Calculated properties

| Compound | Space group | Functional | Remark | Alloy formation enthalpy from the P-3m1 parent compounds ScAgTe₂ and ScAgSe₂ [meV/atom] |
|---|---|---|---|---|
| Sc₃Ag₃TeSe₅ | No. 157 | HSE06 hybrid DFT | doubtful: it includes the strain energy of another functional's geometry | 4.709 |